Simulation summary

compound	symmetry	theory	remark	formation energy [eV per atom]
Sb2TeSe2	C2/m	rev-vdW-DF2	-	-0.23
VGaO3	Cmcm	PBEsol	not the ground state	-1.98
La4Br5Cl	C2/m	PBEsol	-	-1.83
PdAu3Al4	Cc	PBEsol	-	-0.53
MgZrO3	I4/mcm	SevenNet-0+D3(BJ) (machine-learned potential)	-	-2.77
Cr2Pd6Ni	Fmmm	HSE06	not the ground state; doubtful: it includes the strain energy of another functional's geometry	-0.18
LaCuSTe	P21/c	PET-MAD-S 1.6+D3(BJ) (machine-learned potential)	-	-1.55
Ta4Pt	I4/m	PBEsol	-	-0.28
Cu4Cd3SnBi4	P-43m	MACE-MPA-0 (machine-learned potential)	-	0.06
Ag3Au3Sn4Sb4	P-1	PET-MAD-S 1.6 (machine-learned potential)	-	0.02
VGe2	P6222	RPA@r2SCAN	-	-0.18
Nb4Ru5Zn	P4/mmm	HSE06	doubtful: it includes the strain energy of another functional's geometry	-0.41